At the PBEsol ΔSCF on r2SCAN+rVV10 geometries level, a C atom (bonded to 3 H, N and Hf) of intact adsorbed Hf(NEtMe)4 on hydroxylated monoclinic HfO2(-111) surface (2.3 terminal OH/nm², 2.3 bridging OH/nm²) (coverage 0.76 per nm²) (remark: not checked against measurements) shows a C 1s core-level shift (CLS) vs. C bonded to 3 H and N in gas-phase TEMAH, averaged over 4 such atoms of -0.82 eV.
At the DFT (r2SCAN) level, the V_N-Hf_Al associate in AlN (net spin 2 μB at charge 0 and 1 μB at charge -1) shows a mass-weighted structural difference ΔQ = (Σ mi ΔR_i²)^½ between charge states 0 and -1 of 1.25 amu^½ Å and a maximum atomic displacement between charge states 0 and -1 of 0.10 angstrom.
At the r2SCAN+rVV10//rev-vdW-DF2 level, Br atom transfer from adsorbed MoO2Br2 to the Si-terminated Mo5Si3(110) surface, leaving MoO2Br* (remark: this method puts whole depositions too far uphill) shows a reaction energy for separately adsorbed reactants and products of -0.75 eV.
At the DFT (r2SCAN) level, an Au_La center in rhombohedral AlLaO3 in R-3c shows a shortest Au–O bond length, q = +1 of 2.05 angstrom, an off-centre displacement of the Au atom at charge +1 of 0.82 angstrom, a shortest Au–O bond length, q = 0 of 2.08 angstrom, an off-centre displacement of the Au atom at charge 0 of 0.70 angstrom, a shortest Au–O bond length, q = -2 of 2.55 angstrom and an off-centre displacement of the Au atom at charge -2 of 0.02 angstrom.
At the HISS level, the F_i-Hf_Si associate in α-quartz O2Si (net spin 1 μB at charge 0 and 0 μB at charge -1, in a metastable form at charge 0) (remark: from an extrapolated curve; such barriers missed their lab check, and real ones can be far lower) shows a hole capture barrier Eb (classical, CCD, initial charge state q = -1) of 0.08 eV.
At the r2SCAN+rVV10//rev-vdW-DF2 level, Si2Cl6 on the Si-precovered (16.9 atoms nm⁻²), Si-terminated tetragonal MoSi2(112) surface (1.24 nm² cell) (remark: the same calculation in rev-vdW-DF2 missed its lab check on clean surfaces; the surface itself rearranges; the layer rearranges into a lower form than its reference; the layer has a lower arrangement that the search missed) shows a surface binding energy of the adsorbate, Eb (negative if bound) of -0.68 eV and a ΔΔE_ads vs. clean surface (positive = weaker binding) of -0.08 eV.
According to HSE06+D3(BJ)//r2SCAN+rVV10, Ni/MgO(100) (single adatom, bare surface) (remark: the same calculation in r2SCAN+rVV10 missed its lab check on metal adatoms; D3's coefficients switch near this geometry) has a ΔE_ads from the free atom (negative = exothermic) of -1.324 eV.
At the ωB97M-V//ωB97X-D3(BJ) level, the gas-phase silylation MoCp2Cl2 + SiH4 → Mo(SiH3)CpCl2 + CpH shows a tunneling factor κ from the Eckart model at 100 °C for the triplet pathway's highest transition state of 1.5, a tunneling factor κ from the Eckart model at 200 °C for the triplet pathway's highest transition state of 1.3, a tunneling factor κ from the Eckart model at 300 °C for the triplet pathway's highest transition state of 1.2 and a tunneling factor κ from the Eckart model at 400 °C for the triplet pathway's highest transition state of 1.1.
At the r2SCAN on HSE06 geometries level, a Co_Ti center in rutile O2Ti in P42/mnm (charge -1, spin 2, about D2h symmetry, nucleus: Co with 6 O at 1.97 to 2.01 Å, part of the defect and with the most spin) (remark: transition-metal guests' couplings missed their lab check; the ground state is unsure; the orbital term is left out, and may be large; in a test radical the isotropic part was over 25% off the all-electron value) shows an A_iso(⁵⁹Co) of -138 MHz and a b(⁵⁹Co) (defined by A∥ = a + 2b) of 41.4 MHz.
At the ωB97M-V/SMD//B3LYP-D4 level, the conversion of CH3C(O)OOH and GeH2F(SiH3) to CH3COOH and GeH2F(OSiH3) in an aqueous medium (undissociated molecules at 1 mol/L in pure water, no explicit solvent) (remark: checked against only a few measurements) shows a change in Gibbs energy on reaction at 25 °C of -450.1 kJ mol⁻¹ and an electronic reaction energy ΔE of -456.9 kJ mol⁻¹.
At the DFT-PBEsol level, the Si solute atom at the (111) surface of Co in Fm-3m (unreconstructed, with the B step (close-packed, with a triangular microfacet), on the vicinal (332) surface with terraces 11.3 Å wide, one Si per 7.3 Å of step, with Si attached to the step as an adatom) (remark: converged only to about 0.04 eV) shows a ΔΦ relative to the clean surface of 0.10 eV.
At the r2SCAN on r2SCAN+rVV10 geometries level, the reaction Ge-Se + HCl → Ge-Cl + H-Se of one molecule with one Ge-Se bond in amorphous-phase GeSe (at one 2.4 Å bond picked as typical, with the attacked Ge bonded to 2 Se and 2 Ge, and the leaving Se to 2 Ge at an angle of 96° to the bond) (remark: the same calculation in r2SCAN+rVV10 missed its lab check on reaction energies; a learned potential made the glass; the attacked bond doesn't fully break) shows a reaction energy relative to the gas-phase molecule and the pristine glass (negative = exothermic) of 1.37 eV.